Computed values

Within r2SCAN, an O atom (bonded to 2 In and 1 Ga; 3.99 Å from the defect) at an O vacancy (charge +2; the missing O was bonded to 1 In, 1 Ga and 1 Zn; nearest metals Zn at 2.0 Å, In at 2.3 Å, Ga at 2.9 Å, Zn at 3.2 Å and Ga at 3.3 Å) in amorphous InGaZnO4 of low density (4.75 g/cm³) (remark: such values missed their lab check; a learned potential made the glass) is found to have a ¹⁷O quadrupolar coupling constant C_Q of 4.49 MHz and an EFG asymmetry parameter η of 0.43.